With PBEsol, we obtain for tetragonal Cs2CdMgI2Br4 (I4/mmm, tetragonal) a formation energy of -1.5 eV/atom. Calculations on monoclinic PbCd2ZnSe4 (Pm, monoclinic) with PBEsol yield a formation energy of -0.5 eV/atom. With LDA, we obtain for K2PtCl6-type K2RuBr6 (remark: doubtful: it includes the strain energy of another functional's geometry) a formation energy of -1.2 eV/atom. Calculations on cubic Ti2WZn (Fm-3m, cubic) with r2SCAN yield a formation energy of -0.1 eV/atom. With PET-OMAD-S (machine-learned potential), we obtain for tetragonal WTi2Al (P4_2/mmc, tetragonal) a formation energy of -0.2 eV/atom. With rSCAN, we obtain for orthorhombic YNi4Ge (Cmmm, orthorhombic) (remark: doubtful: it includes the strain energy of another functional's geometry) a formation energy of -0.5 eV/atom. Calculations on Hf2Nb2CN3 (Pmm2) with HSE06 (remark: doubtful: it includes the strain energy of another functional's geometry) yield a formation energy of -1.3 eV/atom. With r2SCAN, we obtain for monoclinic Ba2CN2BrI (Cm, monoclinic) a formation energy of -1.6 eV/atom. Calculations on monoclinic In5AlNP5 (Cm, monoclinic) with PET-MAD-S 1.6 (machine-learned potential) yield a formation energy of -0.3 eV/atom. Calculations on trigonal Cu2HfP2 (P-3m1, trigonal) with RPA@r²SCAN yield a formation energy of -0.6 eV/atom. With r2SCAN, we obtain for BaTiS3 (P4mm) a formation energy of -1.9 eV/atom. Calculations on tetragonal LaRhGe (I4_1md, tetragonal) with SCAN+rVV10 (remark: doubtful: it includes the strain energy of another functional's geometry) yield a formation energy of -1.0 eV/atom. With r²SCAN+D3(BJ)-ATM, we obtain for rhombohedral ScSbS3 (R3c, rhombohedral) (remark: doubtful: it includes the strain energy of another functional's geometry) a formation energy of -1.3 eV/atom. With r²SCAN+rVV10, we obtain for tetragonal SrPtZn2Si (I4mm, tetragonal) (remark: doubtful: it includes the strain energy of another functional's geometry) a formation energy of -0.6 eV/atom. With WC, we obtain for tetragonal Au2Sn (I4/mcm, tetragonal) (remark: doubtful: it includes the strain energy of another functional's geometry) a formation energy of 0.0 eV/atom. With optPBE-vdW, we obtain for rhombohedral ordered HgS0.25Te0.75 (R3m, rhombohedral) a formation energy of -0.1 eV/atom.